{"formula": "Zr(OH)F2-OZr(OH)3 in water", "case": "reactant, before attack at the bond written as a dash", "xc": "ωB97M-V/SMD//B3LYP-D4", "Wiberg bond index of the Zr–O bond to the leaving group": 0.98, "net atomic charge of the zirconium centre from intrinsic atomic orbitals [e]": 1.95, "charge of the departing O atom in the intrinsic atomic orbital basis [e]": -0.83, "HOMO energy [eV]": -11.079, "lowest virtual orbital energy εL (possibly a diffuse state) [eV]": 0.494}
{"formula": "TS1 for Zr-O cleavage of Zr(OH)2F-OZr(OH)3 (ZrO2 cluster model) by HF + H3O⁺ in aqueous solution", "case": "3 further explicit waters, etchant at 1 mol/L, its parts already together, a path on which the metal first binds the new group; at this point: Zr-F forms", "xc": "ωB97M-V/SMD//B3LYP-D4", "Wiberg bond index of the Zr–O bond to the leaving group": 1.01, "Wiberg index of the developing Zr···F bond": 0.17}